Computed values

Formula  Space group  Case  Method  Remark  Highest zone-center phonon frequency [cm⁻¹]
orthorhombic ordered Mg₀.₅Zn₀.₅O  Cmmm  biaxially strained by -1.6% in the (001) plane  rigid-ion Morse (force field)  without LO-TO splitting  702
orthorhombic RuWO₅  Amm2  -  CHGNet 0.3.0 (machine-learned potential)  without LO-TO splitting  737